First-principles data

formula  case  theory  Wiberg bond order between the central Si and the leaving F  central Si atomic charge (IAO) [e]  IAO atomic charge on the departing F atom [e]  Wiberg bond order (WBO) of the new silicon–oxygen bond
intermediate in the aqueous cleavage of the Si-F bond of Si(SiH3)3-F (a cluster model of silicon after a halogen's etch) by water  6 further explicit waters, in pure water, associative path; at this point: adduct  ωB97M-V/SMD//B3LYP-D4  0.37  0.58  -0.68  0.42